## α-cristobalite SiO2(101) with 4.9 single silanols per nm², band of the Si-O stretch of OH bonded to Hf and Si (one mode per cell) at the reacting site before the step O-Hf(NEtMe)(OH)2* + H2O → O-Hf(OH)3* + HNEtMe (earlier: Hf(NEtMe)4 binds at O-H and loses NEtMe as HNEtMe, then H2O replaces the grafted group's NEtMe with OH, releasing HNEtMe (twice)), 1.6 nm² cell
rev-vdW-DF2 results
remark: not checked against measurements
infrared intensity (per cell, field normal to the surface): 71 km/mol